{"formula": "Sr3As4", "sg": "Fdd2", "xc": "r²SCAN+rVV10 and r²SCAN", "largest longitudinal component of the piezoelectric stress tensor in any direction [C m⁻²]": 0.22, "largest longitudinal piezoelectric charge coefficient [pC/N]": 4.0, "max. piezo charge constant d (shear mode) [pC/N]": 8.7, "magnitude of the hydrostatic piezoelectric strain constant [pC/N]": 2.2, "largest longitudinal open-circuit electric field per unit uniaxial stress [mV m/N]": 27.9, "max. thickness-mode k² [%]": 0.5}
{"formula": "YCu8In3", "sg": "R3m", "xc": "DFT-r2SCAN", "median phonon energy weighted by contribution to the resistivity at 77 K [meV]": 11}
{"formula": "Mg2ScCr3S8", "sg": "R-3m", "case": "T/K = 600", "xc": "DFT-r2SCAN", "force from third-order IFCs as % of that from second-order IFCs at classical thermal displacements": 23, "percentage contribution of four-phonon processes to the scattering of heat-carrying phonons": 10, "percentage of κ_lat carried by phonon coherences": 5}
{"formula": "Mg3Nb2O8", "sg": "C2/m", "case": "holes", "xc": "HSE06 + spin-orbit coupling", "thermopower S with 1e+18 carriers/cm³ at 600 K [μV K⁻¹]": 801, "thermopower S with 1e+19 carriers/cm³ at 600 K [μV K⁻¹]": 603, "thermopower S with 1e+20 carriers/cm³ at 600 K [μV K⁻¹]": 404, "thermopower S with 1e+21 carriers/cm³ at 600 K [μV K⁻¹]": 204}
{"formula": "SrBiCuS3", "sg": "Pnma", "xc": "DFT-r2SCAN", "remark": "without LO-TO splitting", "ω_max(Γ) [cm-1]": 298}
{"formula": "UCoGa5", "sg": "P4/mmm", "xc": "DFT-r2SCAN", "average vibrational frequency of the uranium atoms [cm-1]": 117, "average vibrational frequency of the cobalt atoms [cm-1]": 207, "average vibrational frequency of the gallium atoms [cm-1]": 151}
{"formula": "RuOCl2", "sg": "Immm", "xc": "r²SCAN+rVV10", "specific heat cv at 298 K [kJ/(kg K)]": 0.442}
{"formula": "perovskite GdGaO3", "xc": "DFT-PBEsol", "ε(0)": 22}
{"formula": "Mn3(BO3)2", "sg": "Pnnm", "xc": "r²SCAN+U", "compressive thermal stress along a per unit temperature rise in a fixed cell at room temperature [MPa/K]": 3.8, "b-axis thermal pressure coefficient at room temperature [MPa/K]": 3.7, "thermal pressure coefficient along the c axis at room temperature [MPa/K]": 2.8}
{"formula": "Ba2YAuO6", "sg": "Fm-3m", "xc": "DFT-r2SCAN", "E_above_hull [meV atom⁻¹]": 0.0, "E_coh [eV atom⁻¹]": 5.19, "density [g/cm³]": 7.39, "ΔHf (incl. SOC) [eV atom⁻¹]": -2.346}
{"formula": "Ba2MgC6O6N6", "sg": "R-3", "case": "conduction-band electrons", "xc": "r²SCAN + spin-orbit coupling", "thermopower S with 1e+18 carriers/cm³ at 600 K [μV K⁻¹]": -746, "thermopower S with 1e+19 carriers/cm³ at 600 K [μV K⁻¹]": -547, "thermopower S with 1e+20 carriers/cm³ at 600 K [μV K⁻¹]": -350, "thermopower S with 1e+21 carriers/cm³ at 600 K [μV K⁻¹]": -159}
{"formula": "CuBr2", "sg": "C2/m", "xc": "r²SCAN+rVV10", "remark": "without LO-TO splitting", "ω_max(Γ) [cm-1]": 244}
{"formula": "Cs4U(SCN)8", "sg": "P4/n", "xc": "r²SCAN+rVV10", "upper limit of the phonon spectrum [cm-1]": 2143, "highest zone-centre LO frequency [cm-1]": 2143, "mean phonon frequency [cm-1]": 430, "Debye temperature θD from the average phonon frequency [K]": 825, "maximum phonon gap width Δω_max [cm-1]": 1196, "E_ZPE [meV atom⁻¹]": 80.0}
{"formula": "Cs2U2O7", "sg": "C2/m", "case": "conduction-band electrons", "xc": "r²SCAN + spin-orbit coupling", "remark": "The undoped crystal's own electrons and holes change the coefficient by 10 μV/K or more up to 10¹⁸ per cm³ at 900 K, and the second set's often at heavier doping and lower temperature too. Those values hang on the gap, and on giving electrons and holes the same relaxation time. r2SCAN usually makes a gap too narrow. HSE06 gives these bands a gap of 2.96 eV", "thermopower S with 1e+18 carriers/cm³ at room temperature [μV K⁻¹]": -650, "thermopower S with 1e+19 carriers/cm³ at room temperature [μV K⁻¹]": -452, "thermopower S with 1e+20 carriers/cm³ at room temperature [μV K⁻¹]": -254, "thermopower S with 1e+21 carriers/cm³ at room temperature [μV K⁻¹]": -64}
{"formula": "TiS2", "sg": "R-3m", "case": "electrons", "xc": "r²SCAN + spin-orbit coupling", "remark": "The undoped crystal's own electrons and holes change the coefficient by 10 μV/K or more up to 10¹⁹ per cm³ at 300 K, up to 10²⁰ at 600 K and up to 10²⁰ at 900 K, and the second set's often at heavier doping and lower temperature too. Those values, of which some even have their sign reversed, hang on the gap, and on giving electrons and holes the same relaxation time. r2SCAN usually makes a gap too narrow. HSE06 gives these bands a gap of 0.61 eV", "maximum power factor divided by relaxation time at room temperature [×10¹⁰ W/(m K² s)]": 21, "maximum power factor divided by relaxation time at 600 K [×10¹⁰ W/(m K² s)]": 59, "maximum power factor divided by relaxation time at 900 K [×10¹⁰ W/(m K² s)]": 88}
{"formula": "Cd3Se2S", "sg": "Cc", "case": "conduction-band electrons", "xc": "r²SCAN + spin-orbit coupling", "thermopower S with 1e+18 carriers/cm³ at 600 K [μV K⁻¹]": -314, "thermopower S with 1e+19 carriers/cm³ at 600 K [μV K⁻¹]": -139, "thermopower S with 1e+20 carriers/cm³ at 600 K [μV K⁻¹]": -44}
{"formula": "VCl3", "sg": "P-1", "case": "T/K = 300", "xc": "r²SCAN+U+rVV10", "ω at 50% κph accumulation [cm-1]": 52, "ω at 90% κph accumulation [cm-1]": 140}
{"formula": "Tl3Sc3PaS8", "sg": "R-3m", "xc": "r²SCAN+rVV10", "square root of the per-axis mean-square displacement (MSD) of Tl at 298 K [Å]": 0.159, "square root of the per-axis mean-square displacement (MSD) of Sc at 298 K [Å]": 0.096, "square root of the per-axis mean-square displacement (MSD) of Pa at 298 K [Å]": 0.094, "square root of the per-axis mean-square displacement (MSD) of S at 298 K [Å]": 0.099}
{"formula": "ZnInVF6", "sg": "C2", "xc": "DFT-HSE06", "electronic contribution to the dielectric constant": 2.55, "refractive index": 1.60, "birefringence Δn": 0.017, "normal-incidence reflectance below the band gap": 0.053, "clamped-ion polarisability [Å³ per formula unit]": 11.9}
{"formula": "PrPtSb", "sg": "P63mc", "xc": "DFT-r2SCAN", "Tc for a Coulomb pseudopotential of 0.10 with 4f moments neglected [K]": 0.00, "Tc for a Coulomb pseudopotential of 0.16 with 4f moments neglected [K]": 0.00}
{"formula": "BaSn2O3", "sg": "C2/c", "xc": "DFT-r2SCAN", "electronic contribution to the dielectric constant": 5.40, "ε0 − ε∞": 12.9, "refractive index": 2.32, "birefringence Δn": 0.135, "normal-incidence reflectance below the band gap": 0.159, "clamped-ion polarisability [Å³ per formula unit]": 17.8}
{"formula": "wurtzite-stannite Cu2HgSiS4", "xc": "DFT-r2SCAN", "remark": "signs depend on the cell's orientation", "frequency-doubling coefficient d33 [pm/V]": -30.0, "frequency-doubling coefficient d31 [pm/V]": 22.0, "frequency-doubling coefficient d32 [pm/V]": 0.82}
{"formula": "CrSiTe3", "sg": "R-3", "case": "T/K = 600", "xc": "r²SCAN+rVV10", "lattice heat conductivity [W/m·K]": 5.2, "isotopically pure κph [W/m·K]": 5.3, "lattice thermal conductivity at a crystallite size of 100 nm [W/m·K]": 3.4, "lattice heat diffusivity [mm²/s]": 3.6, "CV [MJ/(m³ K)]": 1.45, "heat-capacity-weighted anharmonic phonon linewidth as a percentage of frequency": 2.8}
{"formula": "CaRuO3", "sg": "Cmcm", "xc": "r²SCAN and HSE06", "highest longitudinal-optic (LO) polar mode frequency [cm-1]": 788}
{"formula": "Se2S", "sg": "P21", "xc": "r²SCAN+rVV10", "remark": "without LO-TO splitting", "ω_max(Γ) [cm-1]": 350}
{"formula": "LiMg2Tl", "sg": "Fm-3m", "case": "hole-type charge carriers", "xc": "r²SCAN + spin-orbit coupling", "remark": "The undoped crystal's own electrons and holes change the coefficient by 10 μV/K or more up to 10²¹ per cm³ at 300 K, up to 10²¹ at 600 K and up to 10²¹ at 900 K, and the second set's often at heavier doping and lower temperature too. Those values, of which some even have their sign reversed, hang on the overlap, and on giving electrons and holes the same relaxation time. r2SCAN can close a real gap. HSE06 gives these bands no gap", "thermopower S with 1e+18 carriers/cm³ at 600 K [μV K⁻¹]": -9, "thermopower S with 1e+19 carriers/cm³ at 600 K [μV K⁻¹]": -9, "thermopower S with 1e+20 carriers/cm³ at 600 K [μV K⁻¹]": -8, "thermopower S with 1e+21 carriers/cm³ at 600 K [μV K⁻¹]": 0}
{"formula": "Ta2Pt3Se8", "sg": "Pbam", "xc": "DFT-r2SCAN", "frequency ω of the strongest infrared-active mode [cm-1]": 205, "IR intensity of the most intense mode [km/mol]": 235, "combined IR intensity of all vibrational modes [km/mol]": 613, "highest longitudinal-optic (LO) polar mode frequency [cm-1]": 262}
{"formula": "ScSeS", "sg": "P-1", "xc": "r²SCAN + spin-orbit coupling", "S_undoped(900 K) [μV K⁻¹]": 38}
{"formula": "cubic carnegieite NaAlSiO4", "xc": "DFT-r2SCAN", "remark": "has imaginary modes", "electronic contribution to the dielectric constant": 2.22, "ε0 − ε∞": 4.05, "refractive index": 1.49, "birefringence Δn": 0.000, "normal-incidence reflectance below the band gap": 0.039, "clamped-ion polarisability [Å³ per formula unit]": 6.82, "experiment": "NaAlSiO4 (nepheline, P63): refractive index = 1.542 (at 589 nm), size of the birefringence = 0.005 (single crystal, at 589 nm)"}
{"formula": "WSi", "sg": "P4/nmm", "xc": "DFT-r2SCAN", "electrical resistivity along the a axis at room temperature [μΩ cm]": 15, "ρ (I ∥ c) at room temperature [μΩ cm]": 16}
{"formula": "LaY3O6", "sg": "Ia-3", "case": "conduction-band electrons", "xc": "HSE06 + spin-orbit coupling", "thermopower S with 1e+18 carriers/cm³ at 600 K [μV K⁻¹]": -514, "thermopower S with 1e+19 carriers/cm³ at 600 K [μV K⁻¹]": -319, "thermopower S with 1e+20 carriers/cm³ at 600 K [μV K⁻¹]": -149, "thermopower S with 1e+21 carriers/cm³ at 600 K [μV K⁻¹]": -58}
{"formula": "MgZn3S4", "sg": "I-42m", "case": "electrons", "xc": "r²SCAN + spin-orbit coupling", "thermopower S with 1e+18 carriers/cm³ at 600 K [μV K⁻¹]": -391, "thermopower S with 1e+19 carriers/cm³ at 600 K [μV K⁻¹]": -202, "thermopower S with 1e+20 carriers/cm³ at 600 K [μV K⁻¹]": -66}